According to r2SCAN+rVV10, AgMo6Te6 (space group C2/m) has a states at the Fermi level per eV per atom of its element (Ag 4d) of 0.10, a states at the Fermi level per eV per atom of its element (Mo 4d) of 0.21, a states at the Fermi level per eV per atom of its element (Te 5s) of 0.003 and a states at the Fermi level per eV per atom of its element (Te 5p) of 0.35.

According to r2SCAN meta-GGA, CoRu5Al6 (space group Immm) has a states at the Fermi level per eV per atom of its element (Co 3d) of 1.26, a states at the Fermi level per eV per atom of its element (Ru 4d) of 1.37 and a states at the Fermi level per eV per atom of its element (Al 3p) of 0.16.

At the r2SCAN meta-GGA level, ZrRh6Al5 (space group Cmmm) shows a states at the Fermi level per eV per atom of its element (Zr 4d) of 0.26, a states at the Fermi level per eV per atom of its element (Rh 4d) of 0.34 and a states at the Fermi level per eV per atom of its element (Al 3p) of 0.16.

According to r2SCAN meta-GGA, SrRh6Ga12 (space group R-3m) has a states at the Fermi level per eV per atom of its element (Sr 4d) of 0.20, a states at the Fermi level per eV per atom of its element (Rh 4d) of 0.24, a states at the Fermi level per eV per atom of its element (Ga 4s) of 0.036 and a states at the Fermi level per eV per atom of its element (Ga 4p) of 0.22.

At the r2SCAN meta-GGA level, SrNi2Cu3 (space group P6/mmm) shows a states at the Fermi level per eV per atom of its element (Sr 4d) of 0.25, a states at the Fermi level per eV per atom of its element (Ni 3d) of 0.63 and a states at the Fermi level per eV per atom of its element (Cu 3d) of 0.10.

At the r2SCAN meta-GGA level, Sc6PdGa3 (space group P2_1/m) shows a states at the Fermi level per eV per atom of its element (Sc 3d) of 0.93, a states at the Fermi level per eV per atom of its element (Pd 4d) of 0.30, a states at the Fermi level per eV per atom of its element (Ga 4s) of 0.030 and a states at the Fermi level per eV per atom of its element (Ga 4p) of 0.34.

At the r2SCAN meta-GGA level, Sr3Pd3In8 (space group Immm) shows a states at the Fermi level per eV per atom of its element (Sr 4d) of 0.31, a states at the Fermi level per eV per atom of its element (Pd 4d) of 0.13, a states at the Fermi level per eV per atom of its element (In 5s) of 0.035 and a states at the Fermi level per eV per atom of its element (In 5p) of 0.32.

According to r2SCAN meta-GGA, LaY2Au3 (space group P4/mmm) has a states at the Fermi level per eV per atom of its element (La 5d) of 1.17, a states at the Fermi level per eV per atom of its element (La 4f) of 0.12, a states at the Fermi level per eV per atom of its element (Y 4d) of 0.66 and a states at the Fermi level per eV per atom of its element (Au 5d) of 0.089.

According to r2SCAN meta-GGA, Ba5Pt2AlO11 (space group Pnma) has a states at the Fermi level per eV per atom of its element (Ba 5d) of 0.051, a states at the Fermi level per eV per atom of its element (Pt 5d) of 1.16, a states at the Fermi level per eV per atom of its element (Al 3p) of 0.003 and a states at the Fermi level per eV per atom of its element (O 2p) of 0.36.

According to r2SCAN meta-GGA, Y3Ni2Si4 (space group C2/m) has a states at the Fermi level per eV per atom of its element (Y 4d) of 0.56, a states at the Fermi level per eV per atom of its element (Ni 3d) of 0.44 and a states at the Fermi level per eV per atom of its element (Si 3p) of 0.24.

At the r2SCAN meta-GGA level, VCr5Ge2 (space group P-4m2) shows a states at the Fermi level per eV per atom of its element (V 3d) of 0.60, a states at the Fermi level per eV per atom of its element (Cr 3d) of 0.89, a states at the Fermi level per eV per atom of its element (Ge 4s) of 0.008 and a states at the Fermi level per eV per atom of its element (Ge 4p) of 0.078.

At the r2SCAN meta-GGA level, CaMnNiP2 (space group I-4m2) shows a states at the Fermi level per eV per atom of its element (Ca 3d) of 0.20, a states at the Fermi level per eV per atom of its element (Mn 3d) of 0.69, a states at the Fermi level per eV per atom of its element (Ni 3d) of 0.56 and a states at the Fermi level per eV per atom of its element (P 3p) of 0.26.